1. gas-phase reaction BCl3(py) → BCl3 + pyridine, py: pyridine: a collision-limit estimate on ωB97M(2)//PBE0-D3(BJ) (remark: not checked against measurements) log10 of the upper limit to the high-pressure-limit rate constant (s⁻¹) at 200 °C 5.9, log10 of the upper limit to the high-pressure-limit rate constant (s⁻¹) at 300 °C 8.1, log10 of the upper limit to the high-pressure-limit rate constant (s⁻¹) at 400 °C 9.6
2. gas-phase reaction LaCl → La + Cl: a collision-limit estimate on PBE0-D3(BJ) (remark: not checked against measurements; a ground state's spin is unsure; spin-orbit coupling is treated only roughly) log10 of the upper limit to the high-pressure-limit rate constant (s⁻¹) at 200 °C -40.7, log10 of the upper limit to the high-pressure-limit rate constant (s⁻¹) at 300 °C -31.1, log10 of the upper limit to the high-pressure-limit rate constant (s⁻¹) at 400 °C -24.3
3. gas-phase reaction Cu(nacnac)(OH2) → Cu(nacnac) + H2O, nacnac: N,N'-dimethyl-2,4-pentanediiminato: a collision-limit estimate on r²SCAN-D4//PBE0-D3(BJ) (remark: not checked against measurements) log10 of the upper limit to the high-pressure-limit rate constant (s⁻¹) at 200 °C 12.5
4. gas-phase reaction Ga(NCO)3 → Ga(NCO)2 + NCO: a collision-limit estimate on PBE0-D3(BJ) (remark: not checked against measurements) log10 of the upper limit to the high-pressure-limit rate constant (s⁻¹) at 200 °C -25.6, log10 of the upper limit to the high-pressure-limit rate constant (s⁻¹) at 300 °C -17.8, log10 of the upper limit to the high-pressure-limit rate constant (s⁻¹) at 400 °C -12.3
5. gas-phase reaction GeMe3(dmp) → GeMe3 + dmp, dmp: 3-dimethylaminopropyl: a collision-limit estimate on ωB97M(2)//PBE0-D3(BJ) (remark: not checked against measurements) log10 of the upper limit to the high-pressure-limit rate constant (s⁻¹) at 200 °C -16.2, log10 of the upper limit to the high-pressure-limit rate constant (s⁻¹) at 300 °C -9.7, log10 of the upper limit to the high-pressure-limit rate constant (s⁻¹) at 400 °C -5.2
6. the gas-phase reaction ZnMe(NHiPr) → ZnMe + NHiPr: a collision-limit estimate on CCSD(T)//PBE0-D3(BJ) (remark: not checked against measurements) log10 of the upper limit to the high-pressure-limit rate constant (s⁻¹) at 200 °C -20.0, log10 of the upper limit to the high-pressure-limit rate constant (s⁻¹) at 300 °C -13.3, log10 of the upper limit to the high-pressure-limit rate constant (s⁻¹) at 400 °C -8.6
7. gas-phase reaction Sn(NEt2)2 → Sn(NEt2) + NEt2: a collision-limit estimate on PBE0-D3(BJ) (remark: not checked against measurements) log10 of the upper limit to the high-pressure-limit rate constant (s⁻¹) at 200 °C -5.1, log10 of the upper limit to the high-pressure-limit rate constant (s⁻¹) at 300 °C -0.7, log10 of the upper limit to the high-pressure-limit rate constant (s⁻¹) at 400 °C 2.4
8. gas-phase reaction NbCl4(NCO) → NbCl4 + NCO: a collision-limit estimate on PBE0-D3(BJ) (remark: not checked against measurements) log10 of the upper limit to the high-pressure-limit rate constant (s⁻¹) at 200 °C -14.7, log10 of the upper limit to the high-pressure-limit rate constant (s⁻¹) at 300 °C -8.8, log10 of the upper limit to the high-pressure-limit rate constant (s⁻¹) at 400 °C -4.7
9. the gas-phase reaction SiF3(OMe) → SiF3 + OMe: a collision-limit estimate on CCSD(T)//PBE0-D3(BJ) (remark: not checked against measurements) log10 of the upper limit to the high-pressure-limit rate constant (s⁻¹) at 200 °C -40.0, log10 of the upper limit to the high-pressure-limit rate constant (s⁻¹) at 300 °C -29.7, log10 of the upper limit to the high-pressure-limit rate constant (s⁻¹) at 400 °C -22.5
10. gas-phase reaction Si(vinyl)(OMe)3 → Si(OMe)3 + vinyl: a collision-limit estimate on r²SCAN-D4//PBE0-D3(BJ) (remark: not checked against measurements) log10 of the upper limit to the high-pressure-limit rate constant (s⁻¹) at 200 °C -24.9, log10 of the upper limit to the high-pressure-limit rate constant (s⁻¹) at 300 °C -17.2, log10 of the upper limit to the high-pressure-limit rate constant (s⁻¹) at 400 °C -11.8
11. gas-phase reaction HfCl3I → HfCl2I + Cl: a collision-limit estimate on ωB97M-V//PBE0-D3(BJ) (remark: not checked against measurements) log10 of the upper limit to the high-pressure-limit rate constant (s⁻¹) at 200 °C -38.2, log10 of the upper limit to the high-pressure-limit rate constant (s⁻¹) at 300 °C -28.5, log10 of the upper limit to the high-pressure-limit rate constant (s⁻¹) at 400 °C -21.7
12. gas-phase reaction La(NiPr2)3 → La(NiPr2)2 + NiPr2: a collision-limit estimate on PBE0-D3(BJ) (remark: not checked against measurements) log10 of the upper limit to the high-pressure-limit rate constant (s⁻¹) at 200 °C -17.1, log10 of the upper limit to the high-pressure-limit rate constant (s⁻¹) at 300 °C -10.5, log10 of the upper limit to the high-pressure-limit rate constant (s⁻¹) at 400 °C -5.9
13. gas-phase reaction GaHI2 → GaI2 + H: a collision-limit estimate on ωB97M-V//PBE0-D3(BJ) (remark: not checked against measurements) log10 of the upper limit to the high-pressure-limit rate constant (s⁻¹) at 200 °C -16.4, log10 of the upper limit to the high-pressure-limit rate constant (s⁻¹) at 300 °C -10.6, log10 of the upper limit to the high-pressure-limit rate constant (s⁻¹) at 400 °C -6.6
14. the gas-phase reaction BCl2 → BCl + Cl: a collision-limit estimate on ωB97M-V//PBE0-D3(BJ) (remark: not checked against measurements) log10 of the upper limit to the high-pressure-limit rate constant (s⁻¹) at 200 °C -20.9, log10 of the upper limit to the high-pressure-limit rate constant (s⁻¹) at 300 °C -14.6, log10 of the upper limit to the high-pressure-limit rate constant (s⁻¹) at 400 °C -10.1
15. gas-phase reaction SiMe2Cl2 → SiMe2Cl + Cl: a collision-limit estimate on ωB97M(2)//PBE0-D3(BJ) (remark: not checked against measurements) log10 of the upper limit to the high-pressure-limit rate constant (s⁻¹) at 200 °C -35.9, log10 of the upper limit to the high-pressure-limit rate constant (s⁻¹) at 300 °C -26.6, log10 of the upper limit to the high-pressure-limit rate constant (s⁻¹) at 400 °C -20.1
16. gas-phase reaction Mo(NEt2)4 → Mo(NEt2)3 + NEt2: a collision-limit estimate on PBE0-D3(BJ) (remark: not checked against measurements) log10 of the upper limit to the high-pressure-limit rate constant (s⁻¹) at 200 °C -6.7, log10 of the upper limit to the high-pressure-limit rate constant (s⁻¹) at 300 °C -1.8, log10 of the upper limit to the high-pressure-limit rate constant (s⁻¹) at 400 °C 1.7